With CCSD(T)//ωB97X-D3(BJ), we obtain for the gas-phase dissociative electron attachment e⁻ + InCl(OiPr) → InCl + OiPr⁻ (remark: not checked against measurements) a thermochemical threshold at 0 K of -0.65 eV.
With PBE0-D3(BJ)//ωB97X-D3(BJ), we obtain for the gas-phase dissociative electron attachment e⁻ + HfCl3(OMe) → HfCl3 + OCH3⁻ (remark: not checked against measurements) a thermochemical threshold at 0 K of 3.80 eV.
Calculations on the dissociative (e,2e) reaction of gas-phase LuCl3 leading to neutral LuCl2 and the Cl⁺ ion with B2GP-PLYP-D3(BJ)//ωB97X-D3(BJ) (remark: not checked against measurements) yield a thermochemical threshold at 0 K of 18.01 eV.
Calculations on the gas-phase dissociative ionization e⁻ + TaCl3(NH2) → TaCl2(NH2)⁺ + Cl + 2 e⁻ with ωB97M-V//ωB97X-D3(BJ) (remark: not checked against measurements) yield a thermochemical threshold at 0 K of 11.41 eV.